Within HSE06 on r2SCAN geometries, a Zn atom (bonded to 4 O and 1 H; to 4 O without the defect; 2.09 Å from the defect) at interstitial H (charge -1; as H on metal; nearest metals In at 1.8 Å, Zn at 1.9 Å, Zn at 2.1 Å, In at 2.9 Å and In at 2.9 Å) in a-In-Zn-O (cation ratio In:Zn = 1:2) (remark: such values missed their lab check; a learned potential made the glass; usually not the lowest form at this charge) is found to have a ⁶⁷Zn NMR quadrupolar coupling parameter C_Q of -14.8 MHz.
A Zn atom (bonded to 4 O; 3.65 Å from the defect) at interstitial H (charge -1; as H on metal; nearest metals Zn at 1.7 Å, Ga at 1.8 Å, Zn at 2.2 Å, Zn at 3.0 Å and Zn at 3.1 Å) in a-Ga-Zn-O (cation ratio Ga:Zn = 1:5) was studied in r2SCAN meta-GGA (remark: such values missed their lab check; a learned potential made the glass; usually not the lowest form at this charge), where its ⁶⁷Zn NMR quadrupolar coupling parameter C_Q equals 25.0 MHz and its quadrupolar asymmetry parameter ηQ equals 0.50.
Within r2SCAN meta-GGA, a Zn atom (with a share of the trapped electrons; neighbours O at 1.96 and 2.01 Å; nearest metal Zn at 2.45 Å; 1.54 Å from the defect) at an O vacancy with one H 3.9 Å away (charge -1; as H on metal; the missing O was bonded to 1 Ga and 3 Zn; the metals nearest to the vacant site are Zn at 1.5 Å, Zn at 1.6 Å, Zn at 1.8 Å, Zn at 2.0 Å and Zn at 3.3 Å) in a-Ga-Zn-O (cation ratio Ga:Zn = 1:2) (remark: such values missed their lab check; a learned potential made the glass; metals trap two of the electrons, and in HSE06 such forms are almost never as stable as charge +1) is found to have a ⁶⁷Zn NMR quadrupolar coupling parameter C_Q of 43.8 MHz and a quadrupolar asymmetry parameter ηQ of 0.28.
A Zn atom (bonded to 4 O at 1.94 to 2.17 Å) in amorphous In-Ga-Zn-O (In:Ga:Zn = 2:1:3) (defect-free, quenched sample 7) was studied in r2SCAN with semicore states (remark: such values missed their lab check; a learned potential made the glass), where its ⁶⁷Zn NMR quadrupolar coupling parameter C_Q equals 32.1 MHz.